Calculated properties

At the SevenNet-0 (machine-learned potential) level, cubic Ca3InO (space group Pm-3m, cubic) shows a lowest optical phonon at the zone centre (negative if imaginary) of 92.17 cm⁻¹. According to rVV10, trigonal TiPt2S2Se4 (space group P3m1, trigonal) (ε_biax = -1.5% in the (0001) plane) has a lowest optical phonon at the zone centre (negative if imaginary) of 25.57 cm⁻¹. At the LDA level, hexagonal RbZnP (space group P63/mmc, hexagonal) shows a lowest optical phonon at the zone centre (negative if imaginary) of 58.37 cm⁻¹. According to PBEsol, rhombohedral Ta4Mo3 (space group R-3m, rhombohedral) has a lowest optical phonon at the zone centre (negative if imaginary) of 121.8 cm⁻¹, a resistivity from phonons at 300 K (in the basal plane) of 8.053 μΩ cm, a resistivity from phonons at 300 K (along c) of 8.536 μΩ cm, an electron-phonon coupling constant λ of 0.320 and an electrons' mean free path at 300 K of 11.69 nm.